compound, symmetry, case, method, remark, calculated band gap [eV]
Zr2CrN, P63/mmc, -, hybrid DFT (HSE06), not the ground state, 0.00
GaB₄As₃PSb, P1, at 6 GPa, hybrid DFT (HSE06), -, 1.48
Sb₂CrO₂S₃, I4/mmm, spins alternating (101) planes, hybrid DFT (HSE06), -, 0.00
Ta₂Co₁₂AlGa, I4/mmm, -, DFT (r2SCAN), -, 0.00
Al4N2AsSb, P-4m2, -, DFT (LDA), -, 0.00
V₂PdLi, P4/mmm, -, hybrid DFT (HSE06), -, 0.00
C₁₂H₈O₂S, C2/c, at 1 GPa, GAM, -, 2.87
BeGa₂Te₄, I4̄, -1% biaxial strain in the (001) plane, hybrid DFT (HSE06), -, 1.56
CrNbZn₄, F4̄3m, -, DFT (r2SCAN), -, 0.00
Cu₄AgAl₅, P4/mmm, -1.2% uniaxial strain along [110], HSEsol, -, 0.00
ZrCr₂SiC₄, P3m1, -, DFT (r2SCAN), -, 0.00
La₂Mo₂C₃, C2/m, -, SCAN, -, 0.00
La₃SnN₂, I4/mmm, -, WC, -, 0.00
MnSn₂TaO₈, Immm, -, PBEsol+DMFT, -, 1.33
Ca2In, Pnma, -1% biaxial strain in the (001) plane, DFT (PBEsol), -, 0.00
ZrGeO₄, Cm, on the lattice of TiGeO4, DD-r2SCANH, -, 6.33
In₄Al₂Sb₃As₃, P4̄m2, "+2.4% biaxial strain in the (001) plane, other dimensions held", M08-HX, -, 2.43
Pd₄Cu₃Sn₂, C2/m, "+2% biaxial strain in the (100) plane, other dimensions held", hybrid DFT (HSE06), -, 0.00
CHN5O3, Cc, -, DFT (LDA), -, 3.10
In₂GaAlSb₂As₂, Cm, +0.8% uniaxial strain along [001], DFT (r2SCAN), -, 0.28
Li₂TlAsS₄, I4̄2m, -, DD-r2SCANH, -, 2.73
LiClF, I4/mmm, -, DFT (LDA), -, 0.99
Sc₄AsSb₂Bi, P2/m, at 0.5 GPa, hybrid DFT (HSE06), -, 0.00
HfZrRh₄, F4̄3m, -, hybrid DFT (HSE06), -, 0.00